DFT results

Task: estimate the DFT-PBEsol result for AgAu₄Sn (F4̄3m).
Answer: lowest zone-center optical phonon frequency (negative if imaginary) -54.62 cm⁻¹

Task: estimate the PET-OMat-S (machine-learned potential) result for Zr3VO (Pm-3m).
Answer: lowest zone-center optical phonon frequency (negative if imaginary) 142.9 cm⁻¹

Task: estimate the DFT (r2SCAN) result for zinc-blende beryllium sulphide (uniaxial strain ∥ [001]: -2%).
Answer: lowest zone-center optical phonon frequency (negative if imaginary) 561.6 cm⁻¹

Task: estimate the SevenNet-0 (machine-learned potential) result for BaIrRhO₆ (P312) (ε = +1% along [0001], all other strain components zero).
Answer: lowest zone-center optical phonon frequency (negative if imaginary) 79.49 cm⁻¹